Calculated properties

cuprite Cu2O, biaxially strained by +2.4% in the (001) plane by rigid-ion Morse (force field) → lowest optical phonon at the zone centre (negative if imaginary) -60.11 cm⁻¹
LuTaO4 (Cmmm) by WC → lowest optical phonon at the zone centre (negative if imaginary) -75.61 cm⁻¹